Computed values

DFT (r2SCAN) predicts that W (Im-3m) (pulled along [111] under a steady isostatic pressure of 4 GPa, otherwise free to deform, stress and strain zeroed after pressurization) has a bond length d of the most stretched W–W pair at a tensile strain of 27.5% of 3.483 Å and a bond length d of the most stretched W–W pair at a tensile strain of 30% of 3.551 Å.